Computed values

According to PBEsol on r2SCAN geometries, F on O's site (2.7 Å into the monoclinic HfO2(001) from the electrode's outer plane; nearest its centre are F at 0.0 Å, Hf at 2.1 Å and Hf at 2.1 Å) in a stack of monoclinic-phase HfO2(001) capacitor with Ti3AlC(001) electrodes (remark: atoms' shifts narrowly missed their lab check; one small model of the interface; atoms move off their sites; the stack's own moments are left out) has an initial-state Hf 4f binding-energy shift caused by the defect (one atom 3.6 Å from the defect's centre) of 0.00 eV, an initial-state Hf 4f binding-energy shift caused by the defect (one atom 3.7 Å from the defect's centre) of -0.16 eV, an initial-state O 1s binding-energy shift caused by the defect (one atom 3.7 Å from the defect's centre) of 0.05 eV and an initial-state Al 2p binding-energy shift caused by the defect (one atom 3.8 Å from the defect's centre) of 0.00 eV.